N<sub>2</sub>H<sub>4</sub>* decomposition to 2 NH<sub>2</sub>* on the (111) surface of rhodium already carrying 1.9 cyclopentadienyl (Cp) groups per square nanometer, in-plane cell area 1.57 nm² by harmonic transition-state theory on optB88-vdW//rev-vdW-DF2 (remark: the same calculation in rev-vdW-DF2 missed its lab check on clean surfaces' barriers) -> log₁₀ of the forward rate constant k<sub>f</sub> (s⁻¹) at 200 °C 8.8, log₁₀ of the forward rate constant k<sub>f</sub> (s⁻¹) at 300 °C 9.4, log₁₀ of the forward rate constant k<sub>f</sub> (s⁻¹) at 400 °C 9.8, log10 of the backward rate constant in site⁻¹ s⁻¹ at 300 °C and unit coverages -1.8
Zn<sub>4</sub>SeS<sub>3</sub> (No. 215), F<sub>i</sub> defect, atomically ordered alloy by r²SCAN -> d<sub>NN</sub>(F–Zn) at q = +1 1.99 Å